Q: What does r²SCAN give for orthorhombic NO2Zr6(001) (Pnnm)?
A: The surface energy γ is 1.8 J/m^2.

Q: What does r²SCAN+rVV10 give for hexagonal Ca5P3(0001) (P6_3/mcm)?
A: The surface energy γ is 0.8 J/m^2.

Q: What does r²SCAN give for tetragonal Be2F4Li3O4P(100) (P-4)?
A: The surface energy γ is 0.8 J/m^2.

Q: What does r²SCAN give for the (100) surface of SnGe7P16 (P2/m)?
A: The surface energy γ is 0.0 J/m^2.

Q: What does r²SCAN+rVV10 give for cubic Au3Se4Ta(110) (P-43m)?
A: The surface energy γ is 0.6 J/m^2.

Q: What does r²SCAN give for the (001) surface of CuScZrS4 (Imma)?
A: The surface energy γ is 0.6 J/m^2.

Q: What does r²SCAN give for chalcopyrite zinc germanium diarsenide(100) (I-42d)?
A: The surface energy γ is 0.8 J/m^2.

Q: What does r²SCAN give for hexagonal Be3C2Mg(10-11) (P6_3mc) (remark: may be polar)?
A: The surface energy γ is 1.6 J/m^2.

Q: What does r²SCAN give for triclinic Ca2Fe3Ge4Ru(012) (P1)?
A: The surface energy γ is 1.2 J/m^2.

Q: What does r²SCAN give for tetragonal Ba4Bi2Te(301) (I-42d)?
A: The surface energy γ is 0.5 J/m^2.

Q: What does r²SCAN give for rhombohedral Ba6Br14Sr(21-34) (R-3)?
A: The surface energy γ is 0.3 J/m^2.

Task: estimate the r²SCAN result for B2 AuMg(111) (Pm-3m).
Answer: surface energy γ 1.1 J/m^2